First-principles data

Calculations on electrons in KPt2S3 in R-3m with r2SCAN with spin–orbit coupling yield a maximum power factor divided by relaxation time at 300 K of 11 ×10¹⁰ W/(m K² s), a maximum power factor divided by relaxation time at 600 K of 28 ×10¹⁰ W/(m K² s) and a maximum power factor divided by relaxation time at 900 K of 41 ×10¹⁰ W/(m K² s).

With DFT (r2SCAN), we obtain for CoLaGe3 in I4mm a bulk resistivity at room temperature of 26.0 uOhm cm.

With r2SCAN+U, we obtain for NbNi2BO6 in Pnma a phonon contribution to the Helmholtz free energy (T = 50 K) of 84 meV atom⁻¹, a phonon contribution to the Helmholtz free energy (T = 100 K) of 83 meV atom⁻¹, a phonon contribution to the Helmholtz free energy (T = 200 K) of 77 meV atom⁻¹, a phonon contribution to the Helmholtz free energy (T = 298 K) of 65 meV atom⁻¹, a phonon contribution to the Helmholtz free energy (T = 600 K) of -5 meV atom⁻¹ and a phonon contribution to the Helmholtz free energy (T = 1000 K) of -151 meV atom⁻¹.

With r2SCAN+U, we obtain for MnTaO4 in C2/m a phonon cutoff frequency of 1007 cm⁻¹, an ω_LO,max at Γ of 996 cm⁻¹, an average phonon frequency ⟨ω⟩ of 375 cm⁻¹, a θ_D (from mean phonon frequency) of 720 K, a width of the largest phonon bandgap of 25 cm⁻¹ and a zero-point vibrational energy of 69.8 meV atom⁻¹.